DFT results

Calculations on the point defect Vac_Mg⁰ in cubic magnesium peroxide (Mg-rich) with r2SCAN yield a formation energy E_f of 8.81 eV.